First-principles data

With MACE-MPA-0 (machine-learned potential), we obtain for Sr2NbZrO6 [P4/mmm] a lowest Γ-point phonon frequency excluding acoustic modes (imaginary reported as negative) of -80.51 cm-1.
With GFN1-xTB (tight binding), we obtain for wurtzite boron monoarsenide [P63mc, hexagonal] a G_VRH of 132.5 GPa, a Young's modulus (Voigt–Reuss–Hill average) of 309.7 GPa, a single-crystal elastic constant C11 of 349.4 GPa, a single-crystal elastic constant C12 of 73.33 GPa and a single-crystal elastic constant C13 of 38.22 GPa. Experiment gives BAs (cubic, F-43m) a shear modulus of 128 GPa and a Young's modulus of 388 GPa (single crystal).
Calculations on CoMnNi6 [P4/mmm, tetragonal] (uniaxially strained by -1.5% along [001]) with optB86b-vdW yield an electronic density of states near the Fermi level (within about 0.2 eV) of 1.207 states/eV per atom, a spin polarization around the Fermi energy of -64.71 % and a maximum local spin moment of 3.323 μ_B.
Calculations on ordered MgSe0.5Te0.5 [R3m, rhombohedral] with DFT (r2SCAN) (remark: doubtful) yield a hole effective mass (harmonic mean over directions) of 0.490 m₀.
With WC, we obtain for Hf2N2S [P-3m1] a theoretical Eg (direct) of 1.876 eV.
Calculations on KF [Fm-3m] (+2% uniaxial strain along [001], other dimensions held) with DFT-PBEsol yield a strain energy Es of 1.049 meV atom⁻¹ and a longitudinal stress in uniaxial tension (+) or compression (−) of 1.240 GPa.
Calculations on GeO2Zn [P4/nmm, tetragonal] with DFT (LDA) (remark: without LO-TO splitting) yield a highest optical phonon frequency at Γ of 618 cm-1.
With DFT (LDA), we obtain for AuCo2 [I4/mmm, tetragonal] an electronic density of states near the Fermi level (within about 0.2 eV) of 0.923 states/eV per atom, a ⟨vF⟩ of 3.257 10⁵ m/s, a spin polarization around the Fermi energy of -65.47 % and a maximum local spin moment of 1.663 μ_B.